Simulation summary

With PBEsol on HSE06 geometries, we obtain for the Lu-Si pair (Lu_Hf–Si_Hf) in monoclinic hafnium oxide (charge 0, spin 1/2, about C1 symmetry, nucleus: O with 1 Si at 1.74 Å, 1 Hf at 2.24 Å and 1 Lu at 2.85 Å, 2.12 Å from the atom with the most spin) (remark: a lower, rearranged state exists) an isotropic part of the ¹⁷O hyperfine tensor of -44.8 MHz, an anisotropic part b of the ¹⁷O hyperfine interaction (A∥ = a_iso + 2b) of -68.6 MHz, a ¹⁷O nuclear quadrupole coupling e²Qq/h of 7.51 MHz and a net spin within the atom's Voronoi cell of 0.437 electrons. With PBEsol on HSE06 geometries, we obtain for a Ru substitutional on Al (Ru_Al) in sapphire (alumina) (charge +1, spin 1, about C1 symmetry, nucleus: O with 3 Al at 1.89 to 2.06 Å and 1 Ru at 1.98 Å, 1.98 Å from the atom with the most spin) an isotropic part of the ¹⁷O hyperfine tensor of -1.95 MHz, an anisotropic part b of the ¹⁷O hyperfine interaction (A∥ = a_iso + 2b) of -4.06 MHz, a ¹⁷O nuclear quadrupole coupling e²Qq/h of -2.88 MHz and a net spin within the atom's Voronoi cell of 0.068 electrons. Calculations on vanadium (V, which isn't a vacancy) on Zr's site in monoclinic ZrO2 (P21/c) (charge 0, spin 1/2, about C1 symmetry, nucleus: O with 1 V at 1.87 Å and 2 Zr at 2.09 to 2.18 Å, 1.87 Å from the atom with the most spin) with r²SCAN on HSE06 geometries (remark: in a test radical the isotropic part was over 25% off the all-electron value) yield an isotropic part of the ¹⁷O hyperfine tensor of 1.76 MHz and an anisotropic part b of the ¹⁷O hyperfine interaction (A∥ = a_iso + 2b) of -6.32 MHz.